First-principles data

PBEsol run on tetragonal TlCuF3 in I4/mcm finished: formation energy per atom = -1.60 eV per atom
PBEsol run on monoclinic IrRh2Co4 in C2/m, Ag_Rh defect, 1-in-10 replacement finished: a = 8.537 Å, lattice parameter b = 2.613 Å, unit cell dimension c = 7.598 Å, avg. dopant–NN distance (12 neighbors) = 2.630 Å, lattice volume change on a per-atom basis = 0.766 %
PBEsol run on trigonal Sr2NiCu3Si2 in P3m1, B_i^{0} defect, 32 atoms per supercell finished: DOS within ~0.4 eV of EF = 0.402 states/eV per atom
r2SCAN+SOC run on hexagonal ScHfPd6 in P6_3/mmc finished: DOS within ~0.4 eV of EF = 0.432 states/eV per atom
HSE12s run on tetragonal Ba2AuSb in P4/mmm finished: DOS within ~0.4 eV of EF = 0.275 states/eV per atom
HSE06 run on Cd4Sn2Se3S5 in Pm finished: formation energy per atom = -0.59 eV per atom
PBEsol+D3 run on trigonal MgBe2N2(10-11) in P-3m1, 13.6 Å thick layer (remark: doubtful: it includes the strain energy of another functional's geometry) finished: γ_surf = 2.03 J/m2
PET-OMAD-S (machine-learned potential) run on cubic Cr in Pm-3n, Hf_Cr defect (14-fold site), 1-in-32 replacement finished: substitution energy E_sub = 1.39 eV
r2SCAN run on ScBN2 in C2/m, (001) surface, 4.9 Å film finished: electron affinity χ = 4.50 eV
PBEsol run on hexagonal Ti2In(11-20) in P6_3/mmc, 7.0 Å thick layer finished: theoretical bandgap energy = 0.00 eV
HSE06 run on monoclinic La4IrSe2S in P2/m, Cl_Se defect (site 2 of 2), 1-in-8 replacement finished: DOS within ~0.4 eV of EF = 0.493 states/eV per atom
PBEsol run on monoclinic In2Ga3As3Sb2(010) in Cm, 6.4 Å thick layer finished: γ_surf = 0.56 J/m2
HSE06 run on monoclinic La4BiAs2Te in P2/m, Vac_Bi^{0} defect, 32-atom supercell, elemental reference states (remark: doubtful: it includes the strain energy of another functional's geometry) finished: ΔEf = 3.10 eV
HSE06 run on tetragonal Mg6GaSn in P4/mmm, Ga_Mg^{0} defect (next to 8 Mg and 4 Sn), 32 atoms per supercell finished: DOS within ~0.4 eV of EF = 0.326 states/eV per atom
PBEsol run on orthorhombic NbCoB2(010) in Pnma, 6.3 Å thick layer finished: DOS within ~0.2 eV of EF = 0.632 states/eV per atom
HSE06 run on NbTe2, In substituting for Nb in a sheet, 1 in 12 finished: theoretical energy of the lowest unoccupied state relative to the highest occupied state = 0.000 eV